{"formula": "ZnAl2O4", "sg": "Fd-3m", "case": "on the lattice of ZnGa2O4", "xc": "HSE06@PBE", "calculated lowest direct bandgap [eV]": 4.797}
{"formula": "ordered Ga0.5Al0.5N", "sg": "#156", "case": "(0001) in-plane biaxial strain of -1%", "xc": "GW (G₀W₀@PBE)", "calculated lowest direct bandgap [eV]": 4.176}
{"formula": "Ti2PbCaO6", "sg": "#99", "xc": "GW (G₀W₀@PBE)", "calculated lowest direct bandgap [eV]": 3.751}
{"formula": "ordered GeSe1.5S0.5", "case": "isolated sheet, keeping the Sn2Se3S lattice", "xc": "LDA", "remark": "doubtful: the gap is so narrow that the bands may be crossed or inverted", "calculated lowest direct bandgap [eV]": 0.328}